compound, space group, case, method, result
In3Ni4Sn3, P2/c, superlattice period 2 + 2, GGA-PBEsol, bulk modulus B 105 GPa
Al3Ni2, I4/mmm, -, PBEsol+DMFT, maximum long-time d-shell magnetic moment in the paramagnetic phase 0.024 μB; largest instantaneous d-shell magnetic moment 0.927 μB; quasiparticle mass enhancement 1.101